PBE predicts that DyNi4B4 in R-3m (no spin) has an energy of formation of -0.46 eV/atom.
r²SCAN+U predicts that PbNiF6 in R-3, No. 148 has an energy of formation of -2.19 eV/atom.
r2SCAN predicts that LiTl(CO3)2 in R-3, No. 148 has an energy of formation of -1.47 eV/atom.
PBEsol predicts that LaLu2Pt2 in P2_1/m, No. 11 has an energy of formation of -0.97 eV/atom.